| Formula | Space group | Case | Theory | Result |
|---|---|---|---|---|
| Li₁₆Ni₄CrO₃₂P₇ | P1 | - | r2SCAN+U | density ρ 2.89 g/cm³; E_hull (compound itself excluded from the hull) 52 meV/atom |
| FeMg₅O₆ | C2/m | - | r2SCAN+U | density ρ 4.00 g/cm³; E_hull (compound itself excluded from the hull) 11 meV/atom |
| 2H-MoS2 | P63/mmc | - | r2SCAN+rVV10 | hydrogenic acceptor ionization energy E_A 85.6 meV; shallow-donor binding energy in the hydrogenic effective-mass approximation 72.3 meV; effective donor Bohr radius a_D 9.0 Å; effective static dielectric constant seen by a point charge 11.1 |
| BiSb3Te6 | R3m | neutral Te vacancy, Te-rich | r2SCAN+rVV10 | formation energy E_f 1.60 eV |